First-principles data

| Crystal | Symmetry | Case | measured | Method | Work function [eV] |
|---|---|---|---|---|---|
| Ga2Li(0 1 0) surface | Imma | - | - | r2SCAN | 3.39 |
| B4ErW(2 2 1) surface | Cmmm | - | - | r2SCAN | 4.23 |
| Si2Zr(2 0 3) surface | P4_2/nmc | - | Si2Zr (Cmcm): work function = 3.95 eV | r2SCAN | 4.15 |
| Mg6O3Sn(0001) surface | P-3m1 | - | - | r2SCAN | 4.26 |
| BHf3Si3Ta2(0001) surface | P6_3/mcm | - | - | r2SCAN | 3.76 |
| LiNiSi | Pnma | (011) surface, no spin | - | r2SCAN | 2.64 |
| CaPt2Al2 | I4/mmm | (103) surface | - | r2SCAN | 3.90 |
| HfMg2N6Zr3(1 0 -1) surface | C2/m | - | - | PBEsol | 2.41 |
| YThB5 | C2/c | (31-1) surface | - | r2SCAN | 2.63 |
| In2Sn(01-12) surface | P-3m1 | - | - | r2SCAN+rVV10 | 4.00 |
| hcp Al(10-11) surface | P6_3/mmc | - | Al (phase not stated): work function = 4.28 eV (electrode, literature value used for barrier calculation) | r2SCAN | 4.24 |
| purple plague (Al2Au) | Fm-3m | (1 1 1) surface | - | r2SCAN | 4.51 |
| CLu2N(1 1 0) surface | P4/mmm | - | - | r2SCAN | 3.83 |
| Cu2GaO4(10-11) surface | R-3m | - | - | r2SCAN | 5.71 |
| NOTi3(01-12) surface | R-3 | - | - | r2SCAN | 3.07 |
| fluorite-type H2Nb(1 1 1) surface | Fm-3m | - | - | r2SCAN | 4.18 |